DFT results

Formula & Symmetry & System & Theory & Remark & Result \\
\hline
MgCdZnSe3(010) & Imm2, No. 44 & 4.2 Å film & PBEsol & - & calculated smallest direct gap 2.241 eV \\
chalcopyrite CuAlTe2 & - & point defect Ir_Cu, 1 in 8 & TPSS & doubtful: it includes the strain energy of another functional's geometry & substitution energy 2.3 eV \\
CsLiTeCl6(11-20) & P312, No. 149 & 6.6 Å film & LDA & doubtful: it includes the strain energy of another functional's geometry & surface energy 0.3 J/m² \\
NbFeGe & Pnma, No. 62 & - & TM & - & calculated band gap 0.0 eV \\
ordered HgSe0.5Te0.5(100) & Pmn2_1, No. 31 & 4.5 Å film & HSE06 & - & ionization potential 5.6 eV \\
SrMgAg5 & - & (100) film, about 7 Å thick, with Li for the outermost Ag & HSE06 & - & density of states within about 0.2 eV of the Fermi level 0.419 states/eV per atom \\
PtMn & P4/mmm & Ta substituting for Mn, 1 in 16 & PBEsol+DMFT & - & largest lasting moment of a d shell in the paramagnet 3.796 μB; largest instantaneous moment of a d shell 3.918 μB \\
BiO2 & Pnna, No. 52 & point defect Sn_Bi (site 1 of 2), 1 in 16 & vdW-DF-cx & doubtful: it includes the strain energy of another functional's geometry & substitution energy -0.1 eV \\